Computed values

We ran r²SCAN shifted to the HSE06 gap on Li₅NAt₂ (space group Immm) and found that its RI at 589 nm (along a) is 2.18, its b-axis refractive index at 589 nm is 2.21 and its refractive index at 589 nm for light polarized along c is 2.19.
We ran r²SCAN+rVV10 shifted to the HSE06 gap on Rb₂SiOSe₂ (space group C2/m) and found that its b-axis refractive index at 589 nm is 1.79, its refractive index n for 589 nm light polarised at 59° to the c axis is 1.86 and its refractive index at 589 nm for light polarized at 19° to a is 2.04.
When MgMnSb₂S₄Br₂ (space group C2/m) is calculated with r²SCAN+rVV10 shifted to the HSE06 gap, the refractive index n for 589 nm light polarised at 26° to the c axis is 2.67, the refractive index at 589 nm for light polarized at 27° to a is 3.09 and the b-axis refractive index at 589 nm is 3.17.
We ran r²SCAN+rVV10 shifted to the HSE06 gap on Cs₃CeNd₂S₆ (space group C2/m) and found that its n(589 nm, E ⊥ ab) is 2.02, its b-axis refractive index at 589 nm is 2.09 and its RI at 589 nm (along a) is 2.09.
We ran r²SCAN shifted to the HSE06 gap on GdSF (space group P4/nmm) and found that its n_o(589 nm) is 2.55 and its refractive index at 589 nm for light polarized along c is 2.31.
When PtSnS₄ (space group C2/m) is calculated with r²SCAN+rVV10 shifted to the HSE06 gap, the refractive index at 589 nm for light polarized at 34° to a is 3.33, the refractive index n for 589 nm light polarised at 23° to the c axis is 3.55 and the b-axis refractive index at 589 nm is 3.82.
We ran r²SCAN+rVV10 shifted to the HSE06 gap on C₃H₅LiO₄ (space group P2₁/c) and found that its refractive index n for 589 nm light polarised at 33° to the c axis is 1.49, its b-axis refractive index at 589 nm is 1.55 and its refractive index at 589 nm for light polarized at 49° to a is 1.57.
We ran r²SCAN+rVV10 shifted to the HSE06 gap on Ba₂ScInS₅ (space group Cmc2₁) and found that its RI at 589 nm (along a) is 2.52, its b-axis refractive index at 589 nm is 2.47 and its refractive index at 589 nm for light polarized along c is 2.48.
We ran r²SCAN shifted to the HSE06 gap on Ag₂BeSiS₄ (space group I-4) and found that its n_o(589 nm) is 2.51 and its refractive index at 589 nm for light polarized along c is 2.43.
When RaVSi₂O₇ (space group I4/mmm) is calculated with r²SCAN+U shifted to the HSE06 gap, the n_o(589 nm) is 1.73 and the refractive index at 589 nm for light polarized along c is 1.86.
When C₆H₁₂O₁₂·2H₂O (space group P-1) is calculated with r²SCAN+rVV10 shifted to the HSE06 gap, the refractive index n for 589 nm light polarised at 37° to the c axis is 1.57, the refractive index at 589 nm for light polarized at 35° to a is 1.59 and the refractive index at 589 nm in a direction 42° from the b axis is 1.61.
When KMgMoF₆ (space group Imma) is calculated with r²SCAN+U shifted to the HSE06 gap, the RI at 589 nm (along a) is 1.47, the b-axis refractive index at 589 nm is 1.46 and the refractive index at 589 nm for light polarized along c is 1.45.
When CsNaLaCl₅ (space group C2/c) is calculated with r²SCAN+rVV10 shifted to the HSE06 gap, the refractive index n for 589 nm light polarised at 8° to the c axis is 1.60, the n (λ = 589 nm, E nearly ⊥ bc) is 1.63 and the b-axis refractive index at 589 nm is 1.63.
We ran r²SCAN shifted to the HSE06 gap on Li₄HoEr₃S₈ (space group R-3m) and found that its n_o(589 nm) is 2.48 and its refractive index at 589 nm for light polarized along c is 2.36.
When PdSO₄ (space group C2/c) is calculated with r²SCAN shifted to the HSE06 gap, the b-axis refractive index at 589 nm is 1.88, the refractive index at 589 nm for light polarized at 33° to a is 1.88 and the refractive index n for 589 nm light polarised at 24° to the c axis is 2.03.
When RbAs₂S₄ (space group P-1) is calculated with r²SCAN+rVV10 shifted to the HSE06 gap, the refractive index at 589 nm in a direction 29° from the b axis is 2.44, the refractive index at 589 nm for light polarized at 42° to a is 3.09 and the refractive index n for 589 nm light polarised at 32° to the c axis is 3.23.